First-principles data

| Compound | Space group | System | Method | Remark | Result |
|---|---|---|---|---|---|
| Ge dangling bond (backed by two Ge and one O) with P in place of the Ge near the interface of Al2O3 on Ge(001) | - | 0.2 Å into the Ge from interface 2, the lower (001) face of Ge against Al2O3 | HSE06 | one site in one model; not checked against measurements | passivation reaction energy (negative if exothermic) exchanging atoms with black P and Ge (Fermi level at mid-gap of Ge) -0.38 eV |
| molybdenum disilicide | I4/mmm | free-standing (110) slab, 0.68 nm thick,, 3 atomic layers, 300 K, current along [1-10] | r2SCAN | not checked against measurements | ballistic conductance per unit width at E − EF = -0.2 eV 5.41 G₀/nm; ballistic conductance per unit width at E − EF = -0.1 eV 5.47 G₀/nm; ballistic conductance per unit width at E − EF = +0.1 eV 5.39 G₀/nm; ballistic conductance per unit width at E − EF = +0.2 eV 4.86 G₀/nm |
| 1,3-dimethylimidazol-2-ylidene adsorbed on Ru(0001), with a quarter layer of O in hcp hollows (2×2) | - | coverage 0.99 per nm², intact | r2SCAN+rVV10 | a bond of the surface opens | d_min(C_ads-Ru_surf) 2.16 Å; d_min(N_ads-Ru_surf) 2.15 Å; d_min(C_ads-O_surf) 1.25 Å; largest Δr(C–C) upon adsorption 0.089 Å; largest-magnitude change in C-N bond length on adsorption (signed) 0.081 Å |
| α-cristobalite SiO2(101) with a surface Cl concentration of 4.9 × 10¹⁴ atoms/cm² | - | etch step (*O)3SiCl + HF(g) → (*O)3SiF + HCl(g) (HF replacing Cl), 1.63 nm² cell | HSE06-D3(BJ)//r2SCAN+rVV10 | r2SCAN+rVV10 missed its lab check on barriers | E_act (adsorbed reactants → TS) 1.40 eV; relative TS energy (separated reactants = 0) 1.22 eV; Ea,rev (from adsorbed products) 1.84 eV; effective activation energy Ea,eff (largest rise from any state to any subsequent state, desorption included) 1.40 eV |
| zinc oxide | - | Ru-for-Zn substitution, charge +1, spin 5/2, about C3v symmetry, nucleus: O with 4 Zn at 1.97 to 2.01 Å, 3.19 Å from the atom with the most spin | r2SCAN on HSE06 geometries | - | ¹⁷O quadrupole coupling constant 0.28 MHz; spin-up minus spin-down electron count in the atom's Voronoi cell 0.007 electrons |
| Ca and Zr co-doped wurtzite Al0.75Sc0.25N (8.33% and 8.33% of cation sites, respectively) | - | stress-free, one quasi-random Al28Sc12Zr4Ca4N48 cell | r2SCAN+rVV10 | this method missed its lab check | electromechanical coupling coefficient k_t² 22.0 % |
| 3C-SiC | F-43m | Er on C's site, charge +3, Er relaxed off the site, like an interstitial beside a vacancy, no free-carrier scattering | r2SCAN + T-matrix and Boltzmann transport | this method missed its lab check on dopants that give free carriers; the defect's scattering is probably a little low; may not be converged in the phonon mesh | n_defect for a 10% reduction in κL at 300 K 1.4e+18 cm^-3; n_defect for a 50% reduction in κL at 300 K 2.1e+19 cm^-3 |
| gas-phase dissociative electron attachment e⁻ + Ru(acac)2(CO) → Ru(acac)2⁻ + CO | - | acac: acetylacetonato | PBE0-D3(BJ)//ωB97X-D3(BJ) | not checked against measurements | thermodynamic threshold (T = 0 K) 0.83 eV |
| gas-phase reaction GaBr3 + H2O → GaBr2(OH) + HBr | - | - | ωB97M-V | not checked against measurements; the saddle lies below the separated products; the barrier from the reactants' complex may be much higher | enthalpy of activation at 298 K (one step, relative to separated reactants) 40.3 kJ/mol; single-step Gibbs energy of the transition state relative to separated reactants at 298 K and 1 bar 80 kJ/mol; single-step Gibbs energy of the transition state relative to separated reactants at 500 K and 1 bar 108 kJ/mol; single-step Gibbs energy of the transition state relative to separated reactants at 700 K and 1 bar 136 kJ/mol; entropic term ΔS‡ of the one-step barrier at 298 K and 1 bar, measured from separated reactants -134 J/(mol K) |
| clean (110) surface of molybdenum | - | reaction Mo(CO)6 → Mo(CO)5* + CO*, 1.12 nm² cell | rev-vdW-DF2//r2SCAN+rVV10 | r2SCAN+rVV10 missed its lab check on barriers; a higher saddle may lie on the way; the adsorbed molecule has a nearly broken bond | surface reaction barrier starting from the adsorbed state 0.15 eV |
| gallium arsenide | - | Gd-for-Ga substitution, neutral, 1e20 defects/cm³ | HSE06 (partly with r2SCAN force constants) + T-matrix and Boltzmann transport | the same calculation in r2SCAN missed its lab check; from a small supercell, whose images affect the defect strongly | reduction in lattice thermal conductivity at 300 K 55 %; additional thermal resistivity at 300 K 27 m K/kW |
| He–Li pair (neutral atoms, isolated) | - | lowest electronic state found, relative to the separate atoms | scalar-relativistic PBE0 | not checked against measurements | interatomic potential energy U(r) at r = 2 Å 0.231 eV; interatomic potential energy U(r) at r = 2.2 Å 0.182 eV; interatomic potential energy U(r) at r = 2.4 Å 0.140 eV; interatomic potential energy U(r) at r = 2.6 Å 0.105 eV; interatomic potential energy U(r) at r = 2.8 Å 0.076 eV; interatomic potential energy U(r) at r = 3 Å 0.054 eV |
| one Xe atom on free-standing graphene with a six-atom hole (one ring) whose 6 rim atoms are replaced by O | - | - | RPBE-D3(0) on r2SCAN+rVV10 geometries | r2SCAN+rVV10 missed its lab check on the few such cases measured | E_ads (physisorption, negative = bound) -0.148 eV |
| LiRuGa2 | Fm-3m | - | r2SCAN + spin-orbit coupling | not checked against measurements | specific Sharvin conductance, (001) plane 0.850 ×10¹⁵ S/m²; specific Sharvin conductance, (110) plane 0.848 ×10¹⁵ S/m²; specific Sharvin conductance, (111) plane 0.842 ×10¹⁵ S/m²; ballistic conductance per area, mean over all planes 0.849 ×10¹⁵ S/m² |
| bilayer of a-Al2O3 on top of a-InGa3Zn2O8 | - | O atom (bonded to 1 H at 0.98 Å, 1 Al at 1.84 Å and 1 Ga at 1.88 Å; bonded to the added H; 0.2 Å into the amorphous InGa3Zn2O8 from the interface) at an O vacancy with added 2 H (charge +4; 0.7 Å into the amorphous InGa3Zn2O8 from the interface) in a stack | PBEsol ΔSCF on HSE06 geometries | atoms' shifts narrowly missed their lab check; one small model of the interface; includes a wider rearrangement of the stack; the passivant doesn't stay bonded at the defect | ΔBE (O 1s, same atom, with defect minus without) 2.47 eV; ΔEB^initial(O 1s) vs. the same atom without the defect 1.89 eV; final-state contribution to the O 1s core-level shift relative to the same atom without the defect 0.58 eV |
| thermal atomic layer deposition of CoAl on the Al/Co-terminated CoAl(110) surface with sequential Co2(CO)8 and Al(CH3CH(CH2)CH3)3 pulses | - | doses: 10 Pa for 2 s then 100 Pa for 10 s, with 5 s purges | a mean-field microkinetic model on r2SCAN+rVV10//rev-vdW-DF2 (worse than guessing on published processes) | this model missed its lab check; growth from the precursor alone may be false; the model has no sink for the precursor's carbon, so any that stays limits growth; the slab's lower magnetic state isn't used; unlimited, CVD-like growth from an endless supply of gas, off the film's composition, with solid C favoured | net growth per cycle of aluminum at a deposition temperature of 300 °C 0.0093 atoms/nm²; net growth per cycle of cobalt at a deposition temperature of 300 °C 1100 atoms/nm²; net growth per cycle of aluminum at a deposition temperature of 400 °C 0.017 atoms/nm²; net growth per cycle of cobalt at a deposition temperature of 400 °C 3000 atoms/nm² |
| pristine tungsten (100) surface | - | one impact of a neutral 15 eV He atom, incident along the normal, on a line that passes 1.65 Å from W at the top and 1.80 Å from W at the top, slab at 0 K, at the moment of the greatest force on the projectile | r2SCAN molecular dynamics | one trajectory, not a mean | force acting on the projectile 42.1 eV/Å; instantaneous distance of the projectile from the nearest tungsten atom 1.17 Å; vertical distance of the projectile below the host's top atom (negative above it) 0.47 Å; instantaneous projectile kinetic energy 0.65 eV |
| bare Si0.5Ge0.5(100) in the p(2×2) buckled-dimer reconstruction | - | C atom (in C4H10Al; bonded to 2 H, C and Al; one of 2 alike) of reacted AlEt3 (split into C4H10Al (on Ge) and C2H5 (on Si)), coverage 0.82 per nm² | r2SCAN on r2SCAN+rVV10 geometries | one random arrangement of the alloy; other products may be lower | Bader charge on C in the ground state -0.70 e; atoms-in-molecules (AIM) charge on C with the core vacancy present and its charge counted -1.37 e; screening electrons gained by the adsorbate with the core hole (Bader count, which overstates charge transfer) 0.22 |
| oxygen vacancy (V_O) close to the interface between amorphous ZrO2 and amorphous Al2O3 | - | 0.1 Å into the amorphous Al2O3 from interface 1, total charge 0, reaction: the O vacancy + H2 → 2 H on its cations | RPBE | one path at one site in one model; the start was held apart, and is no minimum; the H2 is bound to the site; not checked against measurements | energy of the final state relative to the initial state -1.09 eV |
| bixbyite indium oxide | - | Si-for-In substitution next to a Si-for-In substitution, charge +2, on the In site with 6 O at 2.13 to 2.23 Å, atom: Si with 4 O at 1.65 to 1.69 Å, part of the defect | r2SCAN ΔSCF | such values missed their lab check; the frozen core may make Si's shifts 10 to 20% too large | Si 2p core-level binding energy shift relative to substitutional Si on the In site in charge state +1 -0.31 eV; Si 2p BE shift due to initial-state effects, relative to the Si-on-In defect at q = +1 -0.64 eV; final-state contribution to the Si 2p core-level shift relative to Si on the In site in charge state +1 0.33 eV |
| the gas-phase dissociation ReO2F2 → ReO2F + F | - | - | PBE0-D3(BJ)//ωB97X-D3(BJ) | not checked against measurements | 0 K bond dissociation energy 4.27 eV |
| cleavage of the Si–F bond by water, assisted by H3PO4, in the Si(SiH3)3–F cluster model of halogen-etched silicon in aqueous solution | - | 3 further explicit waters, etchant at 1 mol/L, direct path with no adduct | ωB97M-V/SMD//B3LYP-D4 | this method missed its lab check | electronic complexation energy (reactant complex minus separated reactants) -40.7 kJ/mol; electronic energy of the transition state relative to the separated reactants (Si-O forms, Si-F breaks and 4 H transfers) 17.2 kJ/mol; relative electronic energy of the product complex (separated reactants set to zero) -16.6 kJ/mol |
| 3-layer stack of BN in Ab Ba Ab stacking | - | sites lettered from the bottom, anions in capitals | rev-vdW-DF2 with spin-orbit coupling | not checked against measurements | contribution of layer 2 from the bottom to the conduction band minimum 54 %; contribution of layer 3 from the bottom to the conduction band minimum 23 % |
| amorphous In-Ga-Zn oxide (In:Ga:Zn = 1:1:2) | - | O atom (of a hydroxyl; neighbours Zn at 2.14 Å (which has 5 O), In at 2.18 Å (6 O), In at 2.37 Å (6 O); H at 0.967 Å; 0.97 Å from the defect) at interstitial H (charge +1; as a hydroxyl; nearest metals Zn at 2.5 Å, Zn at 2.6 Å, In at 2.7 Å, In at 2.8 Å and Ga at 2.9 Å), 1 eV broadening, energy scale calibrated to ZnO's measured peak | r2SCAN with half a core hole | such values missed their lab check; a learned potential made the glass; includes a lasting rearrangement of the glass | X-ray absorption onset E_onset at the O K edge (0.25 Mb criterion) 533.45 eV; O K-edge XAS centroid (528–548 eV) 539.76 eV; O K-edge NEXAFS peak position (1st of 3) 535.3 eV; energy of the 2nd of 3 maxima in the oxygen K-edge X-ray absorption spectrum 538.7 eV; O K-edge photoabsorption peak location (no. 3 of 3) 546.6 eV |
| gas-phase ion-pair formation e⁻ + GeMe3F → GeMe3⁺ + F⁻ + e⁻ | - | - | r2SCAN-D4//ωB97X-D3(BJ) | not checked against measurements | thermodynamic threshold (T = 0 K) 8.77 eV |
| amorphous In-Zn mixed oxide with a molar In-to-Zn ratio of 1:3 | - | Zn atom (neighbours O at 1.89, 1.90 and 1.95 Å; H at 1.74 Å; nearest metal Zn at 2.70 Å; 1.74 Å from the defect) at interstitial H (charge 0; as H on metal; nearest metals Zn at 1.7 Å, Zn at 1.9 Å, In at 2.1 Å, In at 2.7 Å and Zn at 3.1 Å) | r2SCAN | a learned potential made the glass; the structure isn't a minimum in HSE06; this form is never the stable one in HSE06 | s-projected atomic spin population (PAW sphere) -0.006 electrons; p-projected spin density integrated over the atomic PAW sphere 0.015 electrons; l = 2 spin population in the atom's PAW augmentation sphere 0.045 electrons |
| amorphous In-Ga oxide (In:Ga = 1:5) | - | Ga atom (bonded to 4 O; 2.72 Å from the defect) at interstitial H (charge -1; as a hydroxyl; nearest metals Ga at 2.5 Å, Ga at 2.5 Å, Ga at 2.7 Å, Ga at 3.0 Å and Ga at 3.1 Å) | LAK on r2SCAN geometries | such values missed their lab check; a learned potential made the glass; metals trap two of the electrons, and in HSE06 such forms are almost never as stable as charge +1; includes a lasting rearrangement of the glass | C_Q(⁷¹Ga) 20.4 MHz |
| near-interfacial V_O defect with one H atom added, a-Al2O3 on a-In3GaZn2O8 | - | 0.4 Å into the amorphous Al2O3 from interface 2 | HISS | one site in one model; includes a wider rearrangement of the stack; not checked against measurements | binding energy with respect to atomic H (positive = exothermic binding), q = +1 → +1 3.60 eV |
| Mn substituting for Ti with an associated O vacancy at the (100) 180° domain wall in the tetragonal phase of PbTiO3 | - | with a and b clamped to SrTiO3, charge 0, defect at (0.5, 0.5, 0.5) and (0.5, 0.5, 0) of the non-polar parent's cell, one defect per 65 Å² of wall | HSE06 on r2SCAN+rVV10 geometries | not checked against measurements; the defect partly reverses its neighbours; the wall slides freely from some places; the wall is held partway through a step, so it depends on the defects' spacing | energy of attraction between the defect and the domain wall (negative if they repel) 0.069 eV |
| bare TiN(100) | - | reaction [C4H9S]* + Ru(chd)(CO)3 → [C4H9S]Ru(chd)(CO)2* + CO (Ru(chd)(CO)3 = tricarbonyl(1,3-cyclohexadiene)ruthenium) at a full inhibitor layer of butanethiol (bound by BuSH → C4H9S* + ½ H2; 5.6 per nm²), 1.78 nm² cell, gas at 10 Pa | transition-state theory on rev-vdW-DF2//r2SCAN+rVV10 | not checked against measurements; from a constrained structure, not a true saddle; its electronic state is in doubt; the final products' energy is unknown; the reference layer relaxed to a lower form; with estimated vibrations | log10 of the net rate per site in s⁻¹ at 150 °C, for this reaction in the absence of competing ones -69.7; log10 of the net rate per site in s⁻¹ at 250 °C, for this reaction in the absence of competing ones -56.9; log10 of the net rate per site in s⁻¹ at 350 °C, for this reaction in the absence of competing ones -48.2 |
| freestanding (101)-oriented monoclinic HfO2 (P21/c) thin film with a thickness of 8 cation layers | - | bare | HSE06 on r2SCAN+rVV10 geometries | not checked against measurements; the k-mesh can miss a band edge | Eea relative to the bulk conduction-band edge (mean of both sides) 1.31 eV |
| Cu2O(100) with 5.6 bridging OH per nm² (a model of copper's native oxide) | - | reaction O-[C6H11]* + Hf(NMe2)4 → O-Hf(NMe2)3* + [C6H11]NMe2 (Hf(NMe2)4 = tetrakis(dimethylamido)hafnium) at a full inhibitor layer of 3-hexyne (bound by hexyne + H* → C6H11*; 2.8 per nm²), less one molecule per cell,, 1.43 nm² cell | r2SCAN+rVV10 | an unconfirmed saddle | C–N distance between the reacting atoms in the transition state 1.35 Å; Hf–O distance between the reacting atoms in the transition state 1.92 Å; C–O distance between the reacting atoms in the transition state 2.01 Å; Hf–N distance between the reacting atoms in the transition state 3.27 Å |